Compound  Space group  System  Functional  Remark  Result
ordered Cs1.25Rb0.75Te  Pm, no. 6  -  SCAN+rVV10  doubtful  harmonic mean of the directional hole effective masses 1.385 m_0
BeCd4SSe4  Imm2  -  PET-OMat-S (machine-learned potential)  -  lowest zone-centre optic mode frequency (negative when imaginary) 34.30 cm^-1
Cu6SnWSe4S4  Imm2, no. 44  -  GGA-PBEsol  -  lowest zone-centre optic mode frequency (negative when imaginary) 45.85 cm^-1
ScCuAg2  P4mm, no. 99  -  SevenNet-0 (machine-learned potential)  -  shear modulus (VRH average) 17.50 GPa; VRH-averaged elastic modulus E 49.25 GPa; elastic tensor component C11 105.5 GPa; elastic tensor component C12 91.27 GPa; elastic tensor component C13 76.82 GPa; elastic tensor component C33 98.68 GPa
CoCu7  Fmmm, no. 69  -  DFT-LDA  -  net spin moment 0.00 μB per atom
W3N  P6_322, no. 182  on the lattice of Ti3N  BEEF-vdW  -  density of states N(E) averaged over approximately EF ± 0.2 eV 0.544 states/eV per atom
InSiTe2S  C2, no. 5  at 2 GPa  r²SCAN+D3(BJ)  -  lattice parameter a 6.745 angstrom; lattice parameter b 11.58 angstrom; c-axis lattice parameter 6.800 angstrom; D_calc 5.383 g cm⁻³; average nearest-neighbor distance ⟨dNN⟩ 2.394 angstrom; minimum first-shell distance around Te 2.498 angstrom
MgSeF  C2/m  -  r²SCAN  -  mean distance between the Se site and its first-shell neighbors 2.411 angstrom
Pt2CuAg5  I4/mmm, no. 139  -  HSE  -  computed bandgap energy 0.00 eV
Sb2Se2Te  R3m  -2% uniaxial strain along [0001]  r²SCANh  -  computed min. direct gap 0.632 eV
Pd2InCu3  P4/mmm, no. 123  -  HSE  -  computed bandgap energy 0.00 eV
Pb2Cd2SSe3  Pm, no. 6  +3.6% shear strain between [001] and [010]  HSE  -  computed min. direct gap 1.141 eV; strain energy 2.089 meV per atom; shearing stress (τ) 0.718 GPa
Mg3IrAu2  P4/mmm, no. 123  -  PET-OMAD-S (machine-learned potential)  -  elastic tensor component C44 66.55 GPa; Hill-averaged Poisson ratio 0.321; longitudinal sound speed in the polycrystalline material 3.736 km/s; transverse elastic wave velocity in the polycrystal 1.919 km/s; ΘD (elastic) 252.4 K
NaBHfO4  I-4, no. 82  on the lattice of NaBTiO4  HSE  -  lowest zone-centre optic mode frequency (negative when imaginary) 110.8 cm^-1
Li2AgAsS4  I-42m, no. 121  -  DD-RSH-CAM  -  computed bandgap energy 3.23 eV
CaEuPdPtGe6  Amm2, no. 38  -  r²SCAN  -  bulk modulus B 89 GPa